Computed values

Formula  Space group  System  Method  Electron affinity [eV]
HfZrO4  Pmmn  (010) surface, 7.1 Å film  HSE06@PBE  1.6
HfSnO4(100) surface  Cmmm  10.1 Å slab  HSE06@PBE  5.6